We ran rev-vdW-DF2 on r2SCAN+rVV10 geometries on one Cl2 molecule in amorphous phase of GeS2 (at one cell's bottleneck, in a ring of 9 Ge and 9 S atoms, centred 2.16 Å from the nearest atom of the undisturbed glass, closest contact Cl to S 3.08 Å) (remark: not checked against measurements; a learned potential made the glass; for the intact gas, which may also react with the glass; one of the path's saddles is unconfirmed, so the barrier may be too low) and found that its ETS − E_gas for permeation (TS: highest point of the easiest path through the glass, gas: free-gas reference state) is 0.16 eV and its diffusion activation energy ED (maximum along the most favourable pathway through the glass, measured from the most stable site) is 0.97 eV.
We ran HSE06 on r2SCAN geometries on interstitial O at the core of the 90° Shockley partial dislocation with Sb core atoms in GaSb (gallium antimonide) (F-43m, #216) (Burgers vector 1/6⟨112⟩, line along ⟨110⟩, glide plane (111), core structure: glide set, with the double-period reconstruction, one defect per 17.3 Å of line) (remark: not checked against measurements; an electronic state is unsure) and found that its equilibrium charge state q at the dislocation core for EF = E_VBM + Eg/2 is 0.00 e, its most stable charge state in the bulk with the Fermi level at mid-gap is 0.00 e and its core-site defect level (0/-2) above bulk Ev is 0.48 eV.
When the P_N–Sc_Ga center in α-gallium nitride (spin-polarized, total moment 1 μB at charge state +1 and 0 μB at charge state 0) is calculated with HSE06 (remark: the pair isn't bound at some charges; such barriers missed their lab check, and real ones can be far lower), the electron capture barrier Eb (classical, CCD, initial charge state q = +1) is 2.15 eV.
We ran r²SCAN on an unsupported (001) film with a thickness of 1.82 nm, made of HfSi2 (hafnium disilicide) (Cmcm, #63) (10-layer slab at 300 K, current in the [100] direction) (remark: not checked against measurements) and found that its G_ball/W is 6.34 G₀/nm, its Sharvin conductance per unit cross section GSh/A is 0.270 ×10¹⁵ S/m², its ballistic conductance per unit area relative to bulk is 0.739 and its CRTA conductivity divided by the bulk value at identical τ is 0.490.
We ran r2SCAN+rVV10 on the etch step (*O)SiF3 + CHF3(g) → *OCHF2 + SiF4(g) (CHF3 breaking the last Si-O back bond; once the site has reacted with 2 HF) on amorphous SiO2 with 4.1 F per nm² (at the Si that starts bonded to F at 1.56, F at 1.57, F at 1.57 and O at 1.60 Å, whose 1.60 Å bond breaks, 1.45 nm² cell) (remark: one edge is a state of the slab's back; one patch of a glass that a learned potential made; one site of one small amorphous model; the surface is metastable, as it has a lower form) and found that its highest occupied level of the slab relative to the vacuum level before reaction is -8.70 eV, its vacuum-aligned LUMO level of the starting slab is -2.14 eV and its vacuum-aligned highest occupied level of the product slab, free of gaseous products is -8.53 eV.
When N_i in 3C-silicon carbide (F-43m, #216) (spin-polarized, total moment 0 μB at charge state +1 and 1 μB at charge state 0) is calculated with DD-r2SCAN (remark: the spin is unsure; a lower electronic state was found; such values missed their lab check), the classical (Franck-Condon) emission energy for radiative electron capture at charge +1 is 0.98 eV, the vertical optical transition energy for electron ionization at q = 0 is 1.89 eV, the Eem^vert (h⁺ capture, initial q = 0) is 0.71 eV and the vertical excitation energy from the VBM to the defect level, initial charge state +1 is 1.62 eV.
We ran transition-state theory on PBEsol with r2SCAN+rVV10's prefactor on a single Mn adatom at an A step (with a square microfacet) of Ir(111) (remark: the same calculation in r2SCAN+rVV10 missed its lab check on barriers) and found that its hopping rate per path along the step edge, at its foot, at 25 °C is 26 s⁻¹, its hopping rate per path along the step edge, at its foot, at 100 °C is 4800 s⁻¹, its hopping rate per path along the step edge, at its foot, at 250 °C is 1.9e+06 s⁻¹ and its hopping rate per path along the step edge, at its foot, at 400 °C is 5e+07 s⁻¹.
We ran PBEsol on Ta at the coincidence interface of Ir(111) with Ta-terminated WC-type TaN(0001) (Γ = 1/1.02 atoms/nm², 16:13 interface supercell, twisted by 13.9°, TaN lattice strained 2.7% and 2.7%) (remark: the same calculation in r2SCAN missed its lab check; an idealized interface, with no sites tried inside the TaN; the conductor would break within itself first) and found that its Rice-Wang change in work of separation per solute atom, solute on the Ir fracture surface (negative if embrittling) is -0.31 eV.
When the aqueous In(OH)2(H2O)-OIn(OH)2(H2O) + F⁻ reaction (In–O cleavage, In2O3 cluster model) (extra explicit waters: 3, etchant: 1 M, path: new group binds to the metal first) is calculated with PBE0-D3(BJ)/SMD//B3LYP-D4 (remark: this method missed its lab check; the metal has fewer neighbors than in many solids, so may react far more easily than its film; the metal may hold too few waters; ωB97M-V's barriers on metals are below measured ones; forms with a further bridge, which can be much lower, were left out), the Gibbs free energy barrier at 25 °C (largest rise from the reactants or any preceding minimum) is 31.9 kJ/mol and the log10 of the per-bond transition state theory rate in s⁻¹ at 25 °C in 1 M etchant is 7.2.
When germanium dangling bond with two Ge neighbors and one O neighbor, near the interface between Ge(001) and GeO2 (0.9 Å into the Ge from interface 1, total charge 0, reaction: Ge-H + HCl → Ge-Cl + H2) is calculated with r²SCAN (remark: one path at one site in one model; not checked against measurements), the ΔE(∞), reactants and products each at infinite separation is 0.07 eV.
When Fe_Ge in tetragonal germania (spin-polarized, total moment 3 μB at charge state +1 and 2 μB at charge state 0) is calculated with r²SCAN (remark: one charge would lose its carrier to a band), the configuration coordinate displacement ΔQ for the +1/0 transition is 0.93 amu^½ Å and the largest shift in atomic position between the relaxed +1 and 0 charge states is 0.04 Å.
We ran HSE06 on r2SCAN+rVV10 geometries on B3 (zinc blende) AlN substitutionally doped with 8.33 cation% Si and 8.33 anion% C (cell and ions relaxed to zero stress, single Al44Si4C4N44 SQS cell) (remark: not checked against measurements) and found that its valence-band maximum relative to that of the wurtzite phase, aligned at the anions is -0.01 eV and its ΔCBM vs. wurtzite, anion alignment is -1.51 eV.
When gaseous GaMe(NH2)2 (name: diamido(methyl)gallium) is calculated with binary-encounter-Bethe (BEB) theory on G0W0 levels//ωB97X-D3(BJ) (remark: not checked against measurements), the total EI cross section (70 eV) is 12.0 Å², the total EI cross section (100 eV) is 11.8 Å², the total EI cross section (200 eV) is 9.68 Å², the total EI cross section (500 eV) is 5.99 Å² and the total EI cross section (1000 eV) is 3.75 Å².
When an interface-adjacent O vacancy for o-HfO2(100) on a-Al2O3 (1.0 Å into the amorphous Al2O3 from interface 2, at a site bonded to 2 Al + 1 Hf, Fermi level at the VBM of orthorhombic HfO2, against O2 molecules) is calculated with HSE06 (remark: one site in one model; not checked against measurements), the E_form(q = +1) is 2.61 eV and the E_form(q = 0) is 6.41 eV.
We ran r2SCAN+rVV10 on the ZrN/ZnO/ZrN stack in short circuit ((0001)-oriented wurtzite film, N-terminated (111) electrodes) (8 cation planes thick, rock-salt ZrN strained to fit the film, abrupt single-domain model, at the interface that the polarization points toward) (remark: not checked against measurements) and found that its vertical distance between the outermost film cations and the electrode's surface plane is 2.03 Å, its electrode rumpling (first atomic layer) is 0.00 Å, its areal Bader charge density of the nearer half of the electrode is -3.03 e/nm², its average Bader charge per O atom in the film's outermost O layer is -1.26 e and its furthest extent of the film's oxygen beyond its last cation layer towards the electrode is -0.62 Å.
When a Si dangling bond (backed by three Si) (charge 0; spin moment 1 μB; 0.8 Å into the Si from the interface; nearest its centre are Si at 0.0 Å, Si at 2.3 Å and Si at 2.3 Å) in a stack of SiO2/Si(001) interface is calculated with PBEsol on HSE06 geometries (remark: atoms' shifts narrowly missed their lab check; one small model of the interface), the defect-induced Si 2p BE shift in the initial-state approximation (one atom, 0.0 Å from the defect center) is 0.20 eV, the average initial-state Si 2p BE shift due to the defect for 2 atoms 2.3 Å from its center is 0.03 eV, the defect-induced Si 2p BE shift in the initial-state approximation (one atom, 2.4 Å from the defect center) is 0.06 eV, the defect-induced Si 2p BE shift in the initial-state approximation (one atom, 3.4 Å from the defect center) is 0.05 eV, the defect-induced Si 2p BE shift in the initial-state approximation (one atom, 3.5 Å from the defect center) is 0.03 eV and the defect-induced O 1s BE shift in the initial-state approximation (one atom, 3.5 Å from the defect center) is 0.01 eV.